When ordered Mg0.5Cd0.5S (P3m1) is calculated with r2SCAN, the largest longitudinal e is 0.49 C/m², the largest longitudinal d is 9.7 pC/N, the largest shear d is 14.4 pC/N, the size of hydrostatic d is 0.0 pC/N, the largest longitudinal g is 129 mV m/N and the largest thickness coupling k2 is 3.6 %.

We ran r2SCAN on CaIrO3-type aluminum oxide (Cmcm) and found that its highest polar longitudinal frequency is 918 cm-1.

We ran r2SCAN on ErBiSe3 (P2_1/m) and found that its Frohlich binding (hole) is 34 meV and its Frohlich binding (electron) is 35 meV.

We ran r2SCAN on BaSrTa2O7 (Immm) and found that its strongest Raman line is 813 cm-1, its strongest Raman line percent of area is 20, its strongest Raman line efficiency is 180 ×10⁻⁹ per cm per sr, its total Raman efficiency is 880 ×10⁻⁹ per cm per sr and its mean electronic permittivity is 4.28.

When BiRuS (P2_1/c) is calculated with r2SCAN, the band edge's slope at 300 K (valence edge at a fixed lattice) is 0.13 meV/K, the band edge's zero point shift (valence edge at a fixed lattice) is 26 meV and the band edge's shift at 300 K (valence edge at a fixed lattice) is 49 meV.

When holes in MgSn2O5 (Cmcm) is calculated with r2SCAN + spin-orbit coupling, the Seebeck coefficient at 900 K (doping 1e+18 per cm³) is 812 μV/K, the Seebeck coefficient at 900 K (doping 1e+19 per cm³) is 614 μV/K, the Seebeck coefficient at 900 K (doping 1e+20 per cm³) is 416 μV/K and the Seebeck coefficient at 900 K (doping 1e+21 per cm³) is 220 μV/K.

When LiTaO2 (P63/mmc) is calculated with r2SCAN, the mean linear thermal expansion (100 K) is 3.5 ppm/K, the mean linear thermal expansion (200 K) is 8.7 ppm/K, the mean linear thermal expansion (300 K) is 11.1 ppm/K, the mean linear thermal expansion (400 K) is 12.3 ppm/K, the mean linear thermal expansion (500 K) is 12.9 ppm/K and the mean linear thermal expansion (700 K) is 13.4 ppm/K.

When spinel magnesium orthogermanate is calculated with r2SCAN, the specific heat at 300 K is 0.674 J/(g K).